First-principles data

orthorhombic LaTaO4 (Cmc2_1) by HSE06 => distance from La to its farthest first-shell neighbor 2.973 Å
monoclinic La2Y2PSbBi2 (P2/m), -2.4% biaxial strain in the (100) plane by r2SCAN => distance from La to its farthest first-shell neighbor 3.247 Å, relative change in the (100) interplanar spacing 2.183 %
LaSe2 (Immm) by r2SCAN => distance from La to its farthest first-shell neighbor 3.259 Å
monoclinic KRbLaYTe4 (P2/m), -1.6% biaxial strain in the (001) plane by HSE06 => distance from La to its farthest first-shell neighbor 3.209 Å, relative change in the (001) interplanar spacing 1.229 %
orthorhombic LaGe5 (Immm), +1.5% biaxial strain in the (100) plane by r2SCAN => distance from La to its farthest first-shell neighbor 3.571 Å, relative change in the (100) interplanar spacing -0.987 %
La4O4TeS (Cmmm), -0.8% biaxial strain in the (100) plane by r2SCAN => distance from La to its farthest first-shell neighbor 2.369 Å, relative change in the (100) interplanar spacing 0.476 %
orthorhombic LaGaO3 (Pnma) by PBEsol => distance from La to its farthest first-shell neighbor 2.784 Å
monoclinic K2Li4LaAcAs4 (C2/m), -0.5% biaxial strain in the (001) plane by r2SCAN => distance from La to its farthest first-shell neighbor 3.410 Å, relative change in the (001) interplanar spacing 0.242 %
triclinic LaNiO4 (P-1) by PBEsol => distance from La to its farthest first-shell neighbor 2.557 Å